Calculated properties

When CH3NH2* → CH2NH2* + H* on Si-terminated HfSi(210) (b < c < a) is calculated with harmonic transition-state theory on rev-vdW-DF2 (remark: this method missed its lab check on barriers), the decadic logarithm of the forward rate coefficient in s⁻¹ at 200 °C is 0.3, the decadic logarithm of the forward rate coefficient in s⁻¹ at 300 °C is 2.4, the decadic logarithm of the forward rate coefficient in s⁻¹ at 400 °C is 3.9, the log10(k_rev/s⁻¹) at 300 °C, per site at unit coverages is 8.1 and the log10 of the reactive uptake coefficient per gas-surface collision at T = 300 °C is -1.6. We ran harmonic transition-state theory on optB88-vdW//rev-vdW-DF2 on the reaction WO2(CH3)Cl* → WO2Cl* + CH3* on W(110) (remark: the same calculation in rev-vdW-DF2 missed its lab check on barriers; an earlier saddle may be higher; the saddle is mainly another motion than the bond's breaking) and found that its decadic logarithm of the forward rate coefficient in s⁻¹ at 200 °C is 7.1, its decadic logarithm of the forward rate coefficient in s⁻¹ at 300 °C is 7.9, its decadic logarithm of the forward rate coefficient in s⁻¹ at 400 °C is 8.5 and its log10(k_rev/s⁻¹) at 300 °C, per site at unit coverages is 4.6. We ran harmonic transition-state theory on rev-vdW-DF2 on AlH(acac)* → AlH* + acac* on CoAl(110) (Al/Co termination) (acac: acetylacetonate) (remark: this method missed its lab check on barriers; a much lower path may exist; an earlier saddle may be higher) and found that its decadic logarithm of the forward rate coefficient in s⁻¹ at 200 °C is -8.7, its decadic logarithm of the forward rate coefficient in s⁻¹ at 300 °C is -5.1, its decadic logarithm of the forward rate coefficient in s⁻¹ at 400 °C is -2.6 and its log10(k_rev/s⁻¹) at 300 °C, per site at unit coverages is 5.2. We ran harmonic transition-state theory on RPBE//rev-vdW-DF2 on H loss from cyclo[CH2CH2CH2CH2CH]* to the surface, giving cyclo[CH2CH2CH2CHCH]* + H*, on Si/Ti-terminated Ti5Si3(0001) (remark: its magnetic state may differ from rev-vdW-DF2's; the program warned about an electronic state) and found that its decadic logarithm of the forward rate coefficient in s⁻¹ at 200 °C is 4.2, its decadic logarithm of the forward rate coefficient in s⁻¹ at 300 °C is 5.7, its decadic logarithm of the forward rate coefficient in s⁻¹ at 400 °C is 6.8 and its log10(k_rev/s⁻¹) at 300 °C, per site at unit coverages is -0.6. We ran harmonic transition-state theory on optB88-vdW//rev-vdW-DF2 on the decomposition of the BO adsorbate to B and O adatoms on mixed Al/Rh-terminated RhAl(110) (remark: the same calculation in rev-vdW-DF2 missed its lab check on barriers) and found that its decadic logarithm of the forward rate coefficient in s⁻¹ at 200 °C is -7.5, its decadic logarithm of the forward rate coefficient in s⁻¹ at 300 °C is -4.2, its decadic logarithm of the forward rate coefficient in s⁻¹ at 400 °C is -1.9 and its log10(k_rev/s⁻¹) at 300 °C, per site at unit coverages is 5.7. We ran harmonic transition-state theory on r²SCAN+rVV10//rev-vdW-DF2 on the reaction CH3NH* → CH2NH* + H* on Ru(0001) (remark: the same calculation in rev-vdW-DF2 missed its lab check on barriers) and found that its decadic logarithm of the forward rate coefficient in s⁻¹ at 200 °C is 8.6, its decadic logarithm of the forward rate coefficient in s⁻¹ at 300 °C is 9.3, its decadic logarithm of the forward rate coefficient in s⁻¹ at 400 °C is 9.8 and its log10(k_rev/s⁻¹) at 300 °C, per site at unit coverages is 6.3. When the surface reaction HCOOH(ads) + F(ads) → HCOO(ads) + HF(ads) on Mo(111) is calculated with harmonic transition-state theory on RPBE//rev-vdW-DF2, the log10 k_fwd (s⁻¹ per site, unit coverages) at 200 °C is 5.3, the log10 k_fwd (s⁻¹ per site, unit coverages) at 300 °C is 6.5, the log10 k_fwd (s⁻¹ per site, unit coverages) at 400 °C is 7.3 and the log10(k_rev/s⁻¹) at 300 °C, per site at unit coverages is 9.8. We ran harmonic transition-state theory on rev-vdW-DF2 on *CH3C(CH3)NCHCH → *CH3CCH3 + *CHCHN on the Si-terminated (111) facet of NiSi2 (remark: this method missed its lab check on barriers) and found that its decadic logarithm of the forward rate coefficient in s⁻¹ at 200 °C is 7.5, its decadic logarithm of the forward rate coefficient in s⁻¹ at 300 °C is 8.7, its decadic logarithm of the forward rate coefficient in s⁻¹ at 400 °C is 9.5 and its log10(k_rev/s⁻¹) at 300 °C, per site at unit coverages is 10.6. When the reaction Rh(cod)(Cp)* + O* → Rh(cyclo[CH2CH2CHCHCH2CHCHCH])(Cp)* + OH* on Rh(111) precovered with 7.6 O per nm² (1.57 nm² cell, cod: 1,5-cyclooctadiene) is calculated with harmonic transition-state theory on rev-vdW-DF2 (remark: this method missed its lab check on clean surfaces' barriers; the layer rearranges into a higher form than its reference, and a lower one may exist; the search may have missed a lower arrangement of the layer; may be too fast, as any rise to the separated fragments isn't counted), the log10 k_fwd (s⁻¹ per site, unit coverages) at 200 °C is 6.1, the log10 k_fwd (s⁻¹ per site, unit coverages) at 300 °C is 7.4 and the log10 k_fwd (s⁻¹ per site, unit coverages) at 400 °C is 8.3. When the reaction Ta(CH3CH(CH2)CH3)Cl4* → Ta(CH3C(CH2)CH3)Cl4* + H* on Al-terminated Al3Ta(110) is calculated with harmonic transition-state theory on r²SCAN+rVV10//rev-vdW-DF2 (remark: the same calculation in rev-vdW-DF2 missed its lab check on barriers; the barrier may be too low, as DFT didn't follow the whole path), the decadic logarithm of the forward rate coefficient in s⁻¹ at 200 °C is 3.3, the decadic logarithm of the forward rate coefficient in s⁻¹ at 300 °C is 5.0, the decadic logarithm of the forward rate coefficient in s⁻¹ at 400 °C is 6.2 and the log10(k_rev/s⁻¹) at 300 °C, per site at unit coverages is 9.9. We ran harmonic transition-state theory on r²SCAN+rVV10//rev-vdW-DF2 on SiHBr3* → SiBr3* + H* on Si-terminated TiSi(210) (b < c < a) (remark: the same calculation in rev-vdW-DF2 missed its lab check on barriers; it probably has a faster way to split) and found that its decadic logarithm of the forward rate coefficient in s⁻¹ at 200 °C is 12.7, its decadic logarithm of the forward rate coefficient in s⁻¹ at 300 °C is 12.7, its decadic logarithm of the forward rate coefficient in s⁻¹ at 400 °C is 12.7, its log10(k_rev/s⁻¹) at 300 °C, per site at unit coverages is 9.4 and its log10 of the reactive uptake coefficient per gas-surface collision at T = 300 °C is 0.0. When the reaction TiHI3* → TiI3* + H* on Al-terminated γ-TiAl(110) is calculated with harmonic transition-state theory on optB88-vdW//rev-vdW-DF2 (remark: the same calculation in rev-vdW-DF2 missed its lab check on barriers), the decadic logarithm of the forward rate coefficient in s⁻¹ at 200 °C is 9.7, the decadic logarithm of the forward rate coefficient in s⁻¹ at 300 °C is 10.2, the decadic logarithm of the forward rate coefficient in s⁻¹ at 400 °C is 10.6 and the log10(k_rev/s⁻¹) at 300 °C, per site at unit coverages is 9.3. When *Ti(CH2)Cl3 → *TiCl3 + *CH2 on the Al-terminated (110) facet of Al3Ti is calculated with harmonic transition-state theory on r²SCAN+rVV10//rev-vdW-DF2 (remark: the same calculation in rev-vdW-DF2 missed its lab check on barriers), the decadic logarithm of the forward rate coefficient in s⁻¹ at 200 °C is 5.5, the decadic logarithm of the forward rate coefficient in s⁻¹ at 300 °C is 6.9 and the decadic logarithm of the forward rate coefficient in s⁻¹ at 400 °C is 7.9. We ran harmonic transition-state theory on rev-vdW-DF2 on the reaction Cu(CH3)* + H* → Cu* + CH4* on Cu(111) (remark: this method missed its lab check on barriers; the saddle is only one stage's, and another may be higher; DFT didn't follow the whole path) and found that its log10 k_fwd (s⁻¹ per site, unit coverages) at 200 °C is 5.4, its log10 k_fwd (s⁻¹ per site, unit coverages) at 300 °C is 6.7, its log10 k_fwd (s⁻¹ per site, unit coverages) at 400 °C is 7.7 and its log10(k_rev/s⁻¹) at 300 °C, per site at unit coverages is 1.2. When the surface reaction CCHCHCHC(ads) + O(ads) → CCHCHCC(ads) + OH(ads) on Ir(211) is calculated with harmonic transition-state theory on optB88-vdW//rev-vdW-DF2 (remark: the same calculation in rev-vdW-DF2 missed its lab check on barriers), the log10 k_fwd (s⁻¹ per site, unit coverages) at 200 °C is -4.7, the log10 k_fwd (s⁻¹ per site, unit coverages) at 300 °C is -1.4, the log10 k_fwd (s⁻¹ per site, unit coverages) at 400 °C is 0.9 and the log10(k_rev/s⁻¹) at 300 °C, per site at unit coverages is 1.6. When the elementary step SiHCH3* → SiCH3* + H* on the Si-terminated (011) surface of MnP-type RhSi (axes b < a < c) is calculated with harmonic transition-state theory on optB88-vdW//rev-vdW-DF2 (remark: the same calculation in rev-vdW-DF2 missed its lab check on barriers), the decadic logarithm of the forward rate coefficient in s⁻¹ at 200 °C is 9.0, the decadic logarithm of the forward rate coefficient in s⁻¹ at 300 °C is 9.6, the decadic logarithm of the forward rate coefficient in s⁻¹ at 400 °C is 10.1 and the log10(k_rev/s⁻¹) at 300 °C, per site at unit coverages is 9.4.